GGA-PBEsol predicts that Nb5Pt2 (space group I4/mmm) has a density of states N(E) averaged over approximately E_F ± 0.2 eV of 0.914 states/eV per atom, a shear modulus (VRH average) of 54.98 GPa, a polycrystalline Young's modulus (Hill) of 151.6 GPa, a stiffness matrix element C11 of 265.7 GPa, a stiffness matrix element C12 of 193.8 GPa and a stiffness matrix element C13 of 162.5 GPa. GGA-PBEsol gives SrMg4Ge3 (space group P4/mmm) a cell volume per atom of 22 Å^3/atom. r2SCAN+D3(BJ) gives C7H6N4O (space group P-1) a cell volume per atom of 10 Å^3/atom. MACE-MPA-0 (machine-learned potential) predicts that Mg3Zn4S5Se2 (space group R3m) has a compression modulus of 57 GPa. HSE06 predicts that Sc2FeZn4Ge2 (space group I4/mmm) (spins alternating (001) planes) has a magnetization M of 0.0 μB per atom. MACE-MPA-0 (machine-learned potential) gives RuCoPbO6 (space group P-31c) a compression modulus of 83 GPa. GGA-PBEsol predicts that Co3Si (space group P63/mmc) (+3% uniaxial strain along [1-100], other dimensions held) has a density of states N(E) averaged over approximately E_F ± 0.2 eV of 1.209 states/eV per atom, an E_strain of 12.51 meV per atom and a uniaxial stress (+ tensile, − compressive) of 12.52 GPa. r²SCAN predicts that Pb2Zn5S5Se2 (space group R3m) has an electron effective mass m* of 0.90 m_0.